Computed values

With DFT-PBEsol, we obtain for L10 FePt (+0.5% (001) biaxial strain) a lowest ω_opt(Γ) (< 0 if imaginary) of 167.3 cm^-1.